First-principles data

Formula, Space group, Case, Functional, Result
C14 HfAl2, P63/mmc, "Sc substituting for Hf, 1 in 12", DFT (PBEsol), density of states within about 0.4 eV of the Fermi level 0.385 states/eV per atom
Y3Sc4N7, C2/m, -, r2SCAN meta-GGA, lattice constant a 14.48 Å; lattice constant b 3.303 Å; lattice constant c 8.120 Å; β of the conventional cell 112.1 °